Calculated properties

When the aqueous conversion of H3P2O7⁻ (singlet, protonated at phosphoryl O ×3) to H3P2O7⁻ (singlet, closed by a hydrogen bond from an acidic OH to another of its oxygens, protonated at phosphoryl O ×3) (ligand, in any protonation state: pyrophosphate) is calculated with ωB97M-V/SMD//B3LYP-D4 with 12 explicit outer waters and a learned potential's vibrations (remark: not checked against measurements; unsure by about 10 kJ/mol; a species often fell apart among outer waters), the standard Gibbs free energy change at 25 °C is 3.0 kJ mol⁻¹.

When the aqueous conversion of [Cu(C2H7NO)(OH)(H2O)2]⁺ (square pyramidal, doublet, ligand bound by 1 alcohol OH and 1 amine N, protonated at coordinated alcohol O) to [Cu(C2H6NO)(H2O)3]⁺ (square pyramidal, doublet, ligand bound by 1 alcohol O and 1 amine N) (balanced by liquid water; ligand, in any protonation state: ethanolamine) is calculated with PBE0-D3(BJ)/SMD//B3LYP-D4 with no outer waters (remark: not checked against measurements), the standard Gibbs free energy change at 25 °C is -3.7 kJ mol⁻¹.

We ran LC-ωPBE-D3(BJ)/SMD//B3LYP-D4 with no outer waters on the aqueous conversion of [La(HO2)2(H2O)5]⁺ (distorted tricapped trigonal prismatic, singlet, ligand bound by 2 O and 2 OH, protonated at coordinated O ×2) to [La(HO2)2(H2O)4]⁺ (dodecahedral, singlet, ligand bound by 2 O and 2 OH, protonated at coordinated O ×2) (balanced by liquid water; ligand, in any protonation state: peroxide) (remark: not checked against measurements) and found that its standard Gibbs free energy change at 25 °C is -9.9 kJ mol⁻¹.

When the aqueous conversion of [Zn(NO2)(H2O)4]⁺ (distorted octahedral, singlet, ligand bound by 2 O) to [Zn(NO2)(H2O)3]⁺ (trigonal bipyramidal, singlet, ligand bound by 2 O) (balanced by liquid water; ligand, in any protonation state: nitrite) is calculated with PBE0-D3(BJ)/SMD//B3LYP-D4 with no outer waters (remark: not checked against measurements), the standard Gibbs free energy change at 25 °C is 7.2 kJ mol⁻¹.

When the aqueous conversion of [Au(C2O4)(H2O)2]⁺ (square planar, singlet, ligand bound by 2 carboxyl O) to [Au(C2HO4)(OH)(H2O)2]⁺ (square planar, singlet, ligand bound by 1 carboxyl O, protonated at carboxyl O) (balanced by liquid water; ligand, in any protonation state: oxalate) is calculated with LC-ωPBE-D3(BJ)/SMD//B3LYP-D4 with no outer waters (remark: not checked against measurements), the standard Gibbs free energy change at 25 °C is 17.0 kJ mol⁻¹.

When the aqueous conversion of [Ga(H2PO4)2(H2O)4]⁺ (octahedral, singlet, ligand bound by 2 phosphoryl O, protonated at phosphoryl O ×4) to [Ga(H2PO4)(H3PO4)(OH)(H2O)3]⁺ (octahedral, singlet, ligand bound by 2 phosphoryl O, protonated at phosphoryl O ×5) (balanced by liquid water; ligand, in any protonation state: phosphate) is calculated with ωB97M-V/SMD//B3LYP-D4 with no outer waters (remark: not checked against measurements), the standard Gibbs free energy change at 25 °C is 9.8 kJ mol⁻¹.

We ran PBE0-D3(BJ)/SMD//B3LYP-D4 with no outer waters on the aqueous conversion of [InF3(H2O)4] (pentagonal bipyramidal, singlet) to [InF3(H2O)3] (octahedral, singlet) (atom balance closed with H2O(liq)) (remark: not checked against measurements) and found that its standard Gibbs free energy change at 25 °C is -25.1 kJ mol⁻¹.

We ran PBE0-D3(BJ)/SMD//B3LYP-D4 with no outer waters on the aqueous conversion of [Fe(C6H5N3)(H2O)5]³⁺ (octahedral, sextet, ligand bound by 1 ring N, protonated at ring N) to [Fe(C6H6N3)(OH)(H2O)4]³⁺ (octahedral, sextet, ligand bound by 1 ring N, protonated at ring N ×2) (balanced by liquid water; ligand, in any protonation state: benzotriazole) (remark: not checked against measurements) and found that its standard Gibbs free energy change at 25 °C is 30.0 kJ mol⁻¹.

When the aqueous conversion of [TiO(C2H4O2)(H2O)4]²⁺ (distorted octahedral, singlet, ligand bound by 1 carboxyl O, protonated at carboxyl O) to [Ti(C2H4O2)(OH)2(H2O)3]²⁺ (octahedral, singlet, ligand bound by 1 carboxyl O, protonated at carboxyl O) (balanced by liquid water; ligand, in any protonation state: acetate) is calculated with LC-ωPBE-D3(BJ)/SMD//B3LYP-D4 with no outer waters (remark: not checked against measurements), the standard Gibbs free energy change at 25 °C is 16.2 kJ mol⁻¹.

We ran ωB97M-V/SMD//B3LYP-D4 with no outer waters on the aqueous conversion of [CeCl2(OH)(H2O)5] (dodecahedral, doublet) to [CeCl2(OH)(H2O)3] (octahedral, doublet) (atom balance closed with H2O(liq)) (remark: not checked against measurements) and found that its standard Gibbs free energy change at 25 °C is 6.0 kJ mol⁻¹.

When the aqueous conversion of [Ti(C2H4NO2)2(OH)2] (distorted octahedral, singlet, ligand bound by 2 amine N and 2 carboxyl O) to [TiO(C2H4NO2)2] (square pyramidal, singlet, ligand bound by 2 amine N and 2 carboxyl O) (balanced by liquid water; ligand, in any protonation state: glycinate) is calculated with PBE0-D3(BJ)/SMD//B3LYP-D4 with no outer waters (remark: not checked against measurements), the standard Gibbs free energy change at 25 °C is 23.3 kJ mol⁻¹.

We ran LC-ωPBE-D3(BJ)/SMD//B3LYP-D4 with no outer waters on the aqueous conversion of [WF6]⁻ (octahedral, doublet) to [WF6(H2O)]⁻ (pentagonal bipyramidal, doublet) (balanced by liquid water) (remark: not checked against measurements) and found that its standard Gibbs free energy change at 25 °C is 40.3 kJ mol⁻¹.